{"compound": "W_Zn with added H near the a-Al₂O₃/a-InGaZn₄O₇ interface", "system": "within non-crystalline InGaZn₄O₇, 6.9 Å from interface no. 1", "method": "r2SCAN", "remark": "one site in one model; this method missed its lab check", "O–H separation at charge state +5 [angstrom]": 0.976, "harmonic O-H stretch frequency at charge +5 [cm^-1]": 3524, "O-H stretching-mode wavenumber including anharmonicity, charge state +5 [cm^-1]": 3293, "harmonic ω(O-D) at charge state +5 [cm^-1]": 2565, "anharmonic O-D stretch wavenumber at charge state +5 [cm^-1]": 2443}
{"compound": "W on Ga's site with added H near the interface of amorphous Al2O3 on β-Ga2O3(-201)", "system": "depth 7.0 Å in β-Ga₂O₃ (from interface 1)", "method": "r2SCAN", "remark": "one site in one model; the passivant doesn't stay bonded at the defect; this method missed its lab check", "O–H separation at charge state +3 [angstrom]": 1.026, "harmonic O-H stretch frequency at charge +3 [cm^-1]": 2574, "harmonic ω(O-D) at charge state +3 [cm^-1]": 1874, "anharmonic O-D stretch wavenumber at charge state +3 [cm^-1]": 1555}
{"compound": "C_O with added H near the a-Al₂O₃/a-InGaZnO₄ interface", "system": "within non-crystalline InGaZnO₄, 1.2 Å from interface no. 1", "method": "r2SCAN", "remark": "one site in one model; the passivant doesn't stay bonded at the defect; its depth differs with its charge; this method missed its lab check", "O–H separation at charge state +7 [angstrom]": 0.982, "harmonic O-H stretch frequency at charge +7 [cm^-1]": 3419, "O-H stretching-mode wavenumber including anharmonicity, charge state +7 [cm^-1]": 3156, "harmonic ω(O-D) at charge state +7 [cm^-1]": 2489, "anharmonic O-D stretch wavenumber at charge state +7 [cm^-1]": 2351}
{"compound": "near-interface O vacancy complexed with 2 H atoms at Al₂O₃/Al₀.₂₅Ga₀.₇₅N(0001)", "system": "0.8 Å into amorphous Al₂O₃ from interface 1 (Ga face, (0001), of Al₀.₂₅Ga₀.₇₅N)", "method": "r2SCAN", "remark": "one site in one model; this method missed its lab check", "O–H separation at charge state +2 [angstrom]": 0.976, "harmonic O-H stretch frequency at charge +2 [cm^-1]": 3567, "O-H stretching-mode wavenumber including anharmonicity, charge state +2 [cm^-1]": 3372, "harmonic ω(O-D) at charge state +2 [cm^-1]": 2597, "anharmonic O-D stretch wavenumber at charge state +2 [cm^-1]": 2493}
{"compound": "missing oxygen atom with 2 added hydrogen atoms near the interface of o-Hf₀.₅Zr₀.₅O₂(100) on a-SiO₂", "system": "within non-crystalline SiO₂, 5.7 Å from interface no. 1", "method": "r2SCAN", "remark": "one site in one model; this method missed its lab check", "O–H separation at charge state +2 [angstrom]": 0.961, "harmonic O-H stretch frequency at charge +2 [cm^-1]": 3836, "O-H stretching-mode wavenumber including anharmonicity, charge state +2 [cm^-1]": 3671, "harmonic ω(O-D) at charge state +2 [cm^-1]": 2792, "anharmonic O-D stretch wavenumber at charge state +2 [cm^-1]": 2705}
{"compound": "N_O with added H near the a-HfO₂/a-In₂O₃ interface", "system": "within non-crystalline In₂O₃, 5.5 Å from interface no. 1", "method": "r2SCAN", "remark": "one site in one model; the passivant doesn't stay bonded at the defect; this method missed its lab check", "O–H separation at charge state +6 [angstrom]": 1.046, "harmonic O-H stretch frequency at charge +6 [cm^-1]": 2189, "O-H stretching-mode wavenumber including anharmonicity, charge state +6 [cm^-1]": 1504, "harmonic ω(O-D) at charge state +6 [cm^-1]": 1594, "anharmonic O-D stretch wavenumber at charge state +6 [cm^-1]": 1177}